Simulation summary

Q: What does r2SCAN meta-GGA give for orthorhombic Zn3SrBaO5 in Amm2?
A: The atomic volume is 14.8 Å^3/atom.

Q: What does r2SCAN meta-GGA give for L12 MnNi3 in Pm-3m?
A: The min. optical phonon freq. at Γ (imag. as negative) is 215.9 cm^-1.

Task: estimate the DFT (PBEsol) result for Co2N in Pnnm (+2.4% biaxial strain in the (001) plane, other dimensions held) (remark: without LO-TO splitting).
Answer: highest Γ-point phonon frequency 582 cm^-1

Q: What does HSE06 hybrid DFT give for trigonal Zr2PtS3Se3 in P3m1?
A: The calculated band-gap energy is 0.93 eV.

Q: What does OFR2 give for rhombohedral LiGePSe in R3m?
A: The atomic volume is 21.1 Å^3/atom.

Q: What does SevenNet-0 (machine-learned potential) give for orthorhombic Zn3Mg2Se4Te in Imm2?
A: The formation energy from the elements is -0.86 eV per atom.

Task: estimate the r2SCAN meta-GGA result for monoclinic AuAg2Na3F6 in C2/m.
Answer: shortest bond length from Ag to its first coordination sphere 2.074 Å and maximum first-shell Ag–neighbour separation r_max 2.074 Å

Q: What does vdW-DF2 give for monoclinic TiZr3P2S4 in Pm?
A: The electronic density of states near the Fermi level (within about 0.2 eV) is 0.543 states/eV per atom.

Task: estimate the r2SCAN meta-GGA result for monoclinic VCa3O4 in P2/c.
Answer: atomic volume 12.6 Å^3/atom

Task: estimate the BLYP result for hexagonal SnCoMg2 in P63/mmc (remark: doubtful: it includes the strain energy of another functional's geometry).
Answer: formation energy from the elements -0.07 eV per atom

Q: What does DFT-LDA give for NbRhGe in F-43m (+1% uniaxial strain along [110])?
A: The atomic volume is 16.9 Å^3/atom.

Task: estimate the r2SCAN meta-GGA result for rhombohedral potassium niobium oxide in R3m.
Answer: largest normal-mode wavenumber at the simulation cell's Brillouin-zone center 902.2 cm^-1

Q: What does DFT (PBEsol) give for monoclinic Pb4SeS2Te in C2/m?
A: The formation energy from the elements is -0.49 eV per atom.

Task: estimate the DFT (PBEsol) result for monoclinic Ga2In2S2TeSe in Pm.
Answer: lattice constant a 4.690 Å, lattice constant b 3.971 Å, c 10.43 Å, calculated density 5.469 g cm⁻³, nearest-neighbor distance averaged over all atoms 2.452 Å and lattice angle β of the conventional cell 90.70 °

Task: estimate the PET-OMAD-S (machine-learned potential) result for tetragonal GaNb2Sb3 in P-4m2.
Answer: isotropic shear modulus μ (Hill approximation) 71.23 GPa, Young's modulus (Voigt–Reuss–Hill average) 177.9 GPa, elastic stiffness constant C11 172.6 GPa, elastic stiffness constant C12 99.71 GPa, elastic stiffness constant C13 70.10 GPa and elastic stiffness constant C33 241.1 GPa

Task: estimate the HSE06 hybrid DFT result for tetragonal Al2PdRu in P4/mmm.
Answer: electronic density of states near the Fermi level (within about 0.4 eV) 0.157 states/eV per atom